Simulation summary

Within DFT-HSE06, substitutional Al on the C site in 4H-silicon carbide (on the quasi-cubic site of C, net spin 0 μB at charge +5 and 1 μB at charge +4) (remark: it has rearranged away from the named sites; an unsure charge correction; such energies were too low in their lab check) is found to have a vertical emission energy if radiative (electron capture at charge +5) of 2.66 eV and a vertical photoionization energy (hole release from charge +5) of 0.48 eV.